DFT results

1. alpha-K3NiO2: AM05 largest spin moment on one atom 0.741 μB